Calculated properties

Task: estimate the r2SCAN meta-GGA result for CaYPd5P2 [P4/mmm].
Answer: interband ε2 at 3 eV 9.3 and interband ε2 at 5 eV 5.6

Q: What does r2SCAN meta-GGA give for Mg5Pd4Al [P4/mmm, No. 123]?
A: The shear modulus μ is 31.9 GPa, the E is 85.5 GPa, the lateral contraction ratio ν is 0.34, the density is 5.86 g/cc, the bulk modulus of elasticity is 89.8 GPa and the AU is 5.4.

Q: What does r2SCAN meta-GGA give for HfAu5 [Cmmm, No. 65]?
A: The average volume of hafnium atoms by Bader partitioning is 12.6 Å^3 and the average volume of gold atoms by Bader partitioning is 19.1 Å^3.

Q: What does r2SCAN meta-GGA give for Sr4Tl2N [I4_1/amd, No. 141]?
A: The Sr 4d PDOS at EF (states/eV/Sr atom) is 0.34, the Tl 6s PDOS at EF (states/eV/Tl atom) is 0.009, the Tl 6p PDOS at EF (states/eV/Tl atom) is 0.78 and the N 2p PDOS at EF (states/eV/N atom) is 0.048.

Task: estimate the HSE06 hybrid DFT result for PbRu2O6 [P-31m, No. 162].
Answer: theoretical electronic band gap 1.28 eV

Q: What does r2SCAN+U+rVV10 give for nickel trifluoride [P2/m, No. 10]?
A: The average electron effective mass is 6.10 m_0.

Q: What does r2SCAN meta-GGA give for NbV2Sb [Ama2, No. 40]?
A: The ρ × λ (worst axis) is 42.6 ×10⁻¹⁶ Ω m².

Task: estimate the r2SCAN meta-GGA result for UIrPt4 [F-43m, No. 216].
Answer: plasma energy 3.33 eV, rms Fermi velocity ⟨v_F²⟩^(1/2) 2.78 ×10⁵ m/s, resistivity–mean free path product (ρλ) 15.5 ×10⁻¹⁶ Ω m² and degree of spin polarization of the current -46 %

Task: estimate the r2SCAN+rVV10 result for FrKTe5 [Cm, No. 8].
Answer: cell volume per atom 40.3 Å3/atom

Q: What does r2SCAN meta-GGA give for Sc3RhIr2Sn3 [P-62m, No. 189]?
A: The real dielectric function ε1(633 nm) is 15 and the Im(ε) at 633 nm is 16.

Q: What does r2SCAN+rVV10 give for Ca3TeSe2 [P-3m1, No. 164]?
A: The NN Ca–Se separation is 2.98 Å and the NN Ca–Te separation is 3.12 Å.

Q: What does r2SCAN meta-GGA give for YRh3Sn2 [P6/mmm, No. 191]?
A: The CIE L* is 75, the color coordinate a* is 12, the CIELAB b* is -1 and the metric chroma C*ab is 12.

Task: estimate the r2SCAN+rVV10 result for TaMoSe4 [P-6m2].
Answer: CIE L* 68, color coordinate a* -3, CIELAB b* -5 and metric chroma C*ab 6

Task: estimate the r2SCAN shifted to the HSE06 gap result for LiBrO4·H2O [C2/c, No. 15].
Answer: zero-frequency electronic refractive index 1.66, ε∞ 2.76, refractive index at 589 nm 1.68, Δn(λ → ∞) 0.021, optical birefringence at 589 nm 0.020 and Abbe number Vd 50

Task: estimate the HSE06 hybrid DFT result for AcMgTcO6 [P312, No. 149].
Answer: theoretical electronic band gap 2.36 eV

Q: What does r2SCAN meta-GGA give for Cs3At2Br [P-3m1, No. 164]?
A: The Eg (r2SCAN, no SOC) is 3.87 eV.

Q: What does r2SCAN meta-GGA give for V6MnGe [Pm-3, No. 200]?
A: The V 3d PDOS at EF (states/eV/V atom) is 0.75, the Mn 3d PDOS at EF (states/eV/Mn atom) is 0.90, the Ge 4s PDOS at EF (states/eV/Ge atom) is 0.016 and the Ge 4p PDOS at EF (states/eV/Ge atom) is 0.097.

Q: What does r2SCAN meta-GGA give for Ti4V2In5 [P2/m, No. 10]?
A: The number of 3d electrons per titanium atom in filled states is 2.9, the Ti 3d-band center vs. EF (occupied states) is -1.38 eV, the number of 3d electrons per vanadium atom in filled states is 4.1, the V 3d-band center vs. EF (occupied states) is -1.59 eV, the number of 5s electrons per indium atom in filled states is 1.1 and the In 5s-band center vs. EF (occupied states) is -5.96 eV.

Q: What does r2SCAN meta-GGA give for Sr3Ga2(SeO3)6 [R-3c, No. 167]?
A: The bulk modulus is 57 GPa.

Q: What does r2SCAN meta-GGA give for ZrIrIn [Pnma]?
A: The density of states at the Fermi energy is 0.48 per eV per atom.

Q: What does r2SCAN meta-GGA give for CaRhPtAl5 [Imm2]?
A: The ρ × λ (worst axis) is 20.5 ×10⁻¹⁶ Ω m².

Q: What does r2SCAN meta-GGA give for ScHfPdPt [F-43m, No. 216]?
A: The number of 5d electrons per platinum atom in filled states is 8.9 and the Pt 5d-band center vs. EF (occupied states) is -4.20 eV.

Q: What does r2SCAN meta-GGA give for La(H2PO2)3 [P-1]?
A: The number of 5d electrons per lanthanum atom in filled states is 1.1, the occupied La 5d band center relative to the valence band maximum is -3.29 eV, the number of 4f electrons per lanthanum atom in filled states is 0.2, the occupied La 4f band center relative to the valence band maximum is -2.16 eV, the number of 1s electrons per hydrogen atom in filled states is 1.0 and the occupied H 1s band center relative to the valence band maximum is -3.95 eV.

Task: estimate the r2SCAN+rVV10 result for Rb2SrGeCl6 [P2_1/c, No. 14].
Answer: NN Ge–Cl separation 2.65 Å, NN Sr–Cl separation 2.84 Å and NN Rb–Cl separation 3.26 Å